r²SCAN run on Ga₃In₃Ba₄Si₂ (Imm2) finished: atomic volume = 30.7 A^3/atom